With DFT (r2SCAN), we obtain for InGa2AlSb4 (Fmm2) a density ρ of 5.224 g/cm³ and a mean nearest-neighbor separation of 2.688 Å.